## a-SiO2 with 4.1 OH/nm², etch step (*O)3Si(OH) + HF(g) + NH3(g) → (*O)3SiF + H2O(g) + NH3(g) (HF replacing OH, with NH3 as the proton's relay), initial d(Si–O) = 1.60, 1.63, 1.64, 1.64 Å at one Si site, 1.45 nm² supercell
ωB97M-V//r2SCAN+rVV10 with a CCSD(T) cluster correction results
remark: not checked against measurements; one patch of a glass that a learned potential made; one site of one small amorphous model; the surface is metastable, as it has a lower form
total adsorption energy of both molecules before reaction, negative if bound: -1.55 eV
energy of reaction between the separated reactants and the separated products: -0.25 eV
energy of the adsorbed products relative to the separated reactants, before desorption: -0.99 eV
E_des,total (both gaseous products): 0.73 eV

## Si(111) with one H bonded to every outermost Si atom, etch step (*Si)3SiF + HF(g) + HF(g) → (*Si)2SiF2 + *SiH + HF(g) (HF breaking the Si-Si back bond, with a second HF as the proton's relay), surface area of 1.15 nm² per cell
ωB97M-V//r2SCAN+rVV10 with a CCSD(T) cluster correction results
remark: not checked against measurements
total adsorption energy of both molecules before reaction, negative if bound: -0.62 eV
energy of reaction between the separated reactants and the separated products: -0.54 eV
energy of the adsorbed products relative to the separated reactants, before desorption: -0.76 eV
E_des(product): 0.22 eV

## (0001) face of beta-Si3N4 carrying 6.0 NH2 and 6.0 NH groups per square nanometer, etch step (*N)2GeF2 + HF(g) + H2O(g) → (*N)GeF3···*NH + H2O(g) (HF adding across the Ge-N back bond, with H2O as the proton's relay; once the site has reacted with 1 HF; Ge in place of the reacting Si atom; the site also has a dative bond to *NH2), simulation cell of 1.50 nm²
RPBE//r2SCAN+rVV10 results
remark: not checked against measurements; a lower adsorbed state, with the proton already passed, may exist
total adsorption energy of the two co-adsorbed reactants (negative for exothermic adsorption): -0.69 eV

## chlorinated monoclinic HfO2(-111), with 2.3 terminal Cl and 6.9 bridging Cl per nm², etch step *HfCl2 + *O + HF(g) + H2O(g) → *HfCl2-F + *O-H + H2O(g) (HF splitting its H-F bond over HfCl2 and O, with H2O as the proton's relay), at a site where one Hf atom starts bonded to O at 1.98, O at 2.03, O at 2.06, O at 2.17, O at 2.31, Cl at 2.42, Cl at 2.73 Å, 1.31 nm² cell
RPBE//r2SCAN+rVV10 results
remark: not checked against measurements; includes the strain of a crowded layer
total adsorption energy of both molecules before reaction, negative if bound: -0.26 eV
energy of reaction between the separated reactants and the separated products: 1.77 eV
lowest reaction energy found among the sites, separated reactants to separated products: -0.27 eV
energy of the adsorbed products relative to the separated reactants, before desorption: 1.75 eV

## AlN(0001), with three F for every four top Al atoms, etch step *AlF + *N + HF(g) + H2O(g) → *AlF-F + *N-H + H2O(g) (HF splitting its H-F bond over AlF and N, with H2O as the proton's relay), at a site with one N that starts bonded to Al at 1.91, Al at 1.93, Al at 1.94 and Al at 1.95 Å, 1.00 nm² cell
RPBE//r2SCAN+rVV10 results
remark: not checked against measurements; the polar slab has an unscreened field
total adsorption energy of the two co-adsorbed reactants (negative for exothermic adsorption): -2.49 eV

## hydrogen-terminated germanium (110) with one Ge-H bond per top-layer atom, etch step (*Ge)(*GeH)2GeF + HF(g) + HF(g) → (*Ge)(*GeH)GeF2 + *GeH2 + HF(g) (HF breaking the Ge-Ge chain bond, with a second HF as the proton's relay), simulation cell of 1.36 nm²
rev-vdW-DF2//r2SCAN+rVV10 results
remark: not checked against measurements
total adsorption energy of the two co-adsorbed reactants (negative for exothermic adsorption): -0.84 eV
net energy change from isolated reactants to isolated products: 0.54 eV
reaction energy ΔEr (free reactants to adsorbed products, desorption excluded): 0.17 eV
E_des of the gaseous product: 0.36 eV

## fluorinated bixbyite In2O3(111) slab with a bridging F surface density of 3.4 nm⁻², etch step *InF2 + *O + HF(g) + HF(g) → *InF2-F + *O-H + HF(g) (HF splitting its H-F bond over InF2 and O, with a second HF as the proton's relay), simulation cell of 1.78 nm²
rev-vdW-DF2//r2SCAN+rVV10 results
remark: not checked against measurements
total adsorption energy of the two co-adsorbed reactants (negative for exothermic adsorption): -1.46 eV
net energy change from isolated reactants to isolated products: -0.85 eV
reaction energy ΔEr (free reactants to adsorbed products, desorption excluded): -1.51 eV
E_des of the gaseous product: 0.66 eV

## Si0.5Ge0.5(100)-(2×1), with one H on each dimer atom, etch step (*GeH)(*Si)2SiF + HF(g) + H2O(g) → (*GeH)(*Si)SiF2 + *SiH + H2O(g) (HF breaking the Si-Si back bond, with H2O as the proton's relay), at the Si that starts bonded to F at 1.62, Si at 2.35, Si at 2.36 and Ge at 2.46 Å, whose 2.36 Å bond breaks, 1.22 nm² cell
r2SCAN+rVV10 results
remark: not checked against measurements; one random arrangement of the alloy
total adsorption energy of the two co-adsorbed reactants (negative for exothermic adsorption): -0.94 eV
net energy change from isolated reactants to isolated products: -0.98 eV
reaction energy ΔEr (free reactants to adsorbed products, desorption excluded): -1.33 eV
E_des of the gaseous product: 0.35 eV